Computed values

We ran r2SCAN+rVV10 on tetragonal Au2MgS4Si [I-42m, tetragonal] and found that its net spin moment is 0.0 μ_B/atom.
When Hf4AsN4Te [P2/m] is calculated with r²SCAN, the net spin moment is 0.0 μ_B/atom.
When triclinic AlBi3O6 [P1, triclinic] is calculated with r2SCANh, the computed direct gap Eg^dir is 4.17 eV and the calculated density is 7.86 g/cc.
We ran HSE06 on SmTiO2N [Pmn21] (remark: 4f levels left out) and found that its computed band-gap energy is 2.8 eV.
We ran r2SCAN+D4 on Ge5As2Te8 [P-3m1] and found that its V/N is 27 Å³/atom.
We ran PBEsol on Sn3WO6 [C2/c] and found that its ΔHf is -1.7 eV atom⁻¹.
When Hf2W3C5 [P63/mmc] is calculated with r²SCAN, the bulk modulus B is 331 GPa.
When tetragonal Ag2AsCsTe2Zn2 [P-4m2, tetragonal] is calculated with r2SCAN+rVV10, the V/N is 27 Å³/atom.
We ran r2SCAN+rVV10 on orthorhombic ordered GaAl2O5 [Pnnm, orthorhombic] and found that its ΔHf is -2.6 eV atom⁻¹.
We ran r²SCAN on the (02-21) facet of rhombohedral Ni4O8Zn [R-3m, rhombohedral] and found that its surface energy per unit area is 1.3 J/m^2.
We ran HSE06+TS (on r2SCAN+D4's structures) on orthorhombic BiCu2S4Sb [Pmn2_1, orthorhombic] (scheme: MBD-FI, parts: layers) and found that its E_exf (HSE06+TS) is 56.4 meV/Å².
When monoclinic K2O3Zn2 [P2_1/c, monoclinic] is calculated with r²SCAN, the rigidity modulus is 32 GPa and the modulus of elasticity is 84 GPa.
When rhombohedral CdPb4Se5 [R-3m, rhombohedral] is calculated with r2SCAN+rVV10, the V/N is 28 Å³/atom.
We ran r²SCAN on tetragonal Ba2Ni2O10Sc4Si2Sr3 [I4/mmm, tetragonal] and found that its V/N is 15 Å³/atom.
We ran r²SCAN on Ag3Ir4O14 [R-3m] and found that its V/N is 12 Å³/atom.
When KCuZrS3 [Cmcm] is calculated with HSE06, the ΔHf is -1.4 eV atom⁻¹.
When orthorhombic radium telluride [Cmcm, orthorhombic] is calculated with HSE06+D3, the computed direct gap Eg^dir is 2.22 eV, the computed Eg (with SOC) is 2.02 eV, the calculated density is 7.19 g/cc and the energy above the convex hull of competing phases is 63 meV/atom.
When MgCdPtO4 [Imma] is calculated with r²SCAN, the net spin moment is 0.0 μ_B/atom.
We ran a learned potential, on a structure that the potential relaxed and DFT didn't on orthorhombic BeMg9 [Pnma, orthorhombic] and found that its volume of the MLFF-optimized structure without DFT optimization is 21.52 Å³/atom, its ΔEf with both energy and relaxation from an ML potential instead of DFT is 0.105 eV atom⁻¹ and its energy relative to competing phases from a machine-learning potential, on a geometry optimized with the potential but not with DFT is 105 meV/atom.
We ran r2SCAN+rVV10 on the (10-4) facet of triclinic F6N2O7S3 [P1, triclinic] and found that its surface energy per unit area is 0.1 J/m^2.
We ran r2SCAN+rVV10 on rhombohedral Ag5Cu3Pt8 [R-3m, rhombohedral] and found that its ΔHf is -0.1 eV atom⁻¹.
We ran r²SCAN on Ge2Ir4O3 [P-1] (remark: the magnetic order is undecided) and found that its net spin moment is 0.0 μ_B/atom.
When the (010) facet of orthorhombic La2NiZn2 [Cmcm, orthorhombic] (nonmagnetic calculation) is calculated with PBEsol, the work function Φ is 2.5 eV.
We ran r2SCAN+rVV10 on trigonal ordered K0.5Na0.5ZnP [P-3m1, trigonal] and found that its ΔHf is -0.6 eV atom⁻¹.